Simulation summary

compound  symmetry  functional  remark  mixing energy relative to YAuTi2O6 and YAgTi2O6 in the Pmn21 structure [meV per atom]
Y2AgAuTi4O12  Pm, #6  PBE  doubtful: it includes the strain energy of another functional's geometry  4.088